When In<sub>4</sub>Pt<sub>2</sub>LaSr [Amm2] is calculated with DFT (r2SCAN), the imaginary part of the dielectric constant due to interband transitions at 0.5 eV is 55, the imaginary part of the dielectric constant due to interband transitions at 0.75 eV is 40, the imaginary part of the dielectric constant due to interband transitions at 1 eV is 26, the imaginary part of the dielectric constant due to interband transitions at 1.25 eV is 23, the imaginary part of the dielectric constant due to interband transitions at 1.5 eV is 22 and the imaginary part of the dielectric constant due to interband transitions at 2 eV is 18.